DFT results

According to DFT-PBEsol, CrIr5 in P-62m has a min. optical phonon freq. at Γ (imag. as negative) of 130.5 cm^-1.
According to vdW-DF-cx, WOBr2I2 in C2/m has a formation energy of -1.1 eV/atom.
At the DFT-HSE06 level, In2Al5P7 in I-4m2 (lattice parameters set to In2Al5As7 values) shows a theoretical direct band gap of 2.224 eV.
According to HISS, Ti4ZnPd in Cmmm has a bulk modulus B of 145 GPa.